kyanite (Al$_2$SiO$_5$), substitutional Sn impurity at the Al site (SnAl) (site 2 of 4), 1 of 8 replaced by PBE -> calculated largest spacing between adjacent energy levels near the Fermi level 3.224 eV, calculated energy gap between occupied and unoccupied states 0.000 eV [lab value: undoped Al2SiO5 (kyanite, P-1): band gap = 9.4 eV (300 K, normal-incidence specular reflectance)]
monoclinic MoW$_2$SiGe$_5$ in C2, no. 5 by SevenNet-0 (machine-learned potential) -> cell volume per atom 15.1 Å^3/atom